DFT results

compound	theory	remark	result
free-standing 2H-phase WSe<sub>2</sub> monolayer with one Se atom replaced by NH<sub>3</sub>	dielectric-dependent range-separated hybrid r2SCAN	-	equilibrium charge state at midgap 0.00 e; maximum stable charge state 2 e; lower end of the range of stable charges -1 e
an adatom of Ag on free-standing monolayer InSe	rev-vdW-DF2	-	equilibrium charge state at midgap 1 e
substitutional defect Lu_Mo in an unsupported 2H-MoS<sub>2</sub> sheet one monolayer thick	rev-vdW-DF2	a further charge may be stable	equilibrium charge state at midgap -1 e
Pt adatom on free-standing penta-PdSe<sub>2</sub> monolayer	r2SCAN+rVV10	-	equilibrium charge state at midgap 0.00 e